When a neutral vacancy on the tellurium sublattice (site 3 of 3) in orthorhombic copper germanium telluride (Cu2GeTe3) in Fdd2 (supercell of 24 atoms) is calculated with r²SCAN+SOC, the density of states within about 0.4 eV of the Fermi level is 0.337 states/eV per atom.
We ran r²SCAN on orthorhombic ScCu2Si (001) in Cmcm (film 12.6 angstroms in thickness) and found that its surface energy is 1.81 J/m².
We ran HSE06 on rhombohedral Ru5Co (10-10) in R32 (film 6.6 angstroms in thickness) and found that its density of states within about 0.2 eV of the Fermi level is 0.549 states/eV per atom, its spin polarisation near the Fermi level is 5.67 % and its largest spin moment on one atom is 2.365 μB.
When hexagonal Zr2NiAsP (11-20) in P63/mmc (film 3.8 angstroms in thickness) is calculated with r²SCAN, the work function is 4.14 eV.